Simulation summary

SiO2 on (001)-oriented Si, Si atom (bonded to 3 O at 1.62 to 1.64 Å and 1 Si at 2.48 Å; 1.2 Å from the defect's centre; 2.9 Å into the amorphous SiO2 from the interface) at an O vacancy (charge 0; 3.9 Å into the amorphous SiO2 from the interface) in a stack
functional: HSE06 ΔSCF
remark: atoms' shifts narrowly missed their lab check; one small model of the interface; the frozen core made Si's shifts 12% too large in test molecules; includes this model's interface dipole
Si 2p BE shift (zero at the mean line inside defect-free Si): 3.34 eV

Si (elemental silicon), nitrogen–vacancy pair, charge +1, atom: Si with 1 N at 1.84 Å and 3 Si at 2.37 to 2.42 Å, 1.8 Å from the defect
functional: PBEsol ΔSCF on r2SCAN geometries
remark: such values missed their lab check; one k-point can split like atoms by about 0.3 eV; the frozen core may make Si's shifts 10 to 20% too large
change in silicon 2p binding energy from its perfect-crystal value: 1.03 eV